First-principles data

monoclinic HfO2 (space group P21/c), Al on Hf's site next to a vacancy of O, charge -1, on the O site with 4 Hf at 2.14 to 2.25 Å, atom: Hf with 6 O at 2.06 to 2.24 Å, 2.1 Å from the defect / r²SCAN (remark: the vacancy's electrons may be shared out unevenly) / Hf Bader charge q (ground state) 2.08 e / Δq_Bader(Hf) relative to the pristine bulk -0.57 e